Simulation summary

According to LAK on r²SCAN geometries, an O atom (bonded to 1 In and 3 Ga; 3.15 Å from the defect) at an O vacancy (charge 0; the missing O was bonded to 2 Ga and 1 Zn; nearest metals Ga at 1.6 Å, Zn at 1.6 Å, Ga at 1.7 Å, Zn at 3.1 Å and In at 3.3 Å) in amorphous InGaZnO4 (remark: such values missed their lab check; a learned potential made the glass) has a ¹⁷O NMR quadrupolar coupling parameter C_Q of 2.85 MHz.